| Crystal | Space group | Case | Theory | Remark | Result |
|---|---|---|---|---|---|
| purpurite (manganese(III) phosphate) | - | - | r2SCAN+U | - | net moment 0.0 μB/atom |
| cobalt sulfarsenide | Pmn2$_{1}$, No. 31 | - | HSE06 + spin-orbit coupling | - | undoped conductivity over relaxation time (a, 600 K) 0.0036 ×10¹⁸ per Ω m s; undoped conductivity over relaxation time (a, 900 K) 0.096 ×10¹⁸ per Ω m s; undoped conductivity over relaxation time (b, 600 K) 0.0026 ×10¹⁸ per Ω m s; undoped conductivity over relaxation time (b, 900 K) 0.064 ×10¹⁸ per Ω m s; undoped conductivity over relaxation time (c, 600 K) 0.0019 ×10¹⁸ per Ω m s; undoped conductivity over relaxation time (c, 900 K) 0.050 ×10¹⁸ per Ω m s |
| copper aluminum disulfide | P$\bar{4}$m2, No. 115 | - | r2SCAN meta-GGA | - | largest Pockels coefficient 0.79 pm/V; largest n3r 11.0 pm/V; largest n3r over the permittivity along the field 1.43 pm/V |
| BaSrTe$_{2}$ | P4/mmm, No. 123 | calculated at 600 K | r2SCAN+rVV10 | - | lattice thermal conductivity within one 100 nm grain (a) 2.3 W/(m K); lattice thermal conductivity within one 100 nm grain (b) 2.3 W/(m K); lattice thermal conductivity within one 100 nm grain (c) 2.0 W/(m K) |
| Sr$_{4}$BiPO | I4mm, No. 107 | - | r2SCAN+rVV10 | - | rms displacement along one axis at 298 K (Sr) 0.121 Å; rms displacement along one axis at 298 K (Bi) 0.098 Å; rms displacement along one axis at 298 K (P) 0.108 Å; rms displacement along one axis at 298 K (O) 0.095 Å |
| HfZrON$_{2}$ | I4mm, No. 107 | - | r2SCAN meta-GGA | - | rms displacement at 298 K (N, c) 0.098 Å; rms displacement at 298 K (N, perpendicular to c) 0.067 Å |
| LiCdPO$_{4}$ | Pna2$_{1}$, No. 33 | - | r2SCAN meta-GGA | - | highest polar longitudinal frequency 1156 cm-1 |
| AgCuGeSe3 | Cc | - | r2SCAN + spin-orbit coupling | The undoped crystal's own electrons and holes change the coefficient by 10 μV/K or more up to 10¹⁹ per cm³ at 300 K, up to 10²⁰ at 600 K and up to 10²⁰ at 900 K, and the second set's often at heavier doping and lower temperature too. Those values, of which some even have their sign reversed, hang on the gap, and on giving electrons and holes the same relaxation time. r2SCAN usually makes a gap too narrow. HSE06 gives these bands a gap of 0.41 eV | undoped Seebeck coefficient (best conducting, 300 K) -9 μV/K; undoped Seebeck coefficient (best conducting, 600 K) -3 μV/K; undoped Seebeck coefficient (best conducting, 900 K) -38 μV/K; undoped Seebeck coefficient (second, 300 K) -114 μV/K; undoped Seebeck coefficient (second, 600 K) -104 μV/K; undoped Seebeck coefficient (second, 900 K) -83 μV/K |